We ran DFT-r2SCAN on BaSb2B2O7 (space group R32) and found that its mass per unit volume is 5.15 g/cc, its formation energy ΔE_cp relative to the most competing phases is 12 meV atom⁻¹ and its atomization energy per atom is 5.52 eV per atom.